DFT results

Task: estimate the DFT (r2SCAN) result for VNiSi in #74 (cell parameters taken from NbNiSi).
Answer: N(E) within ~0.2 eV of E<sub>F</sub> 0.862 states/eV per atom, direction-averaged Drude plasma frequency 3.114 eV and orientation-averaged ρλ product 13.03 10⁻¹⁶ Ω m²

Q: What does DFT (r2SCAN) give for LaLuZrGa<sub>2</sub> in #119?
A: The N(E) within ~0.2 eV of E<sub>F</sub> is 0.986 states/eV per atom.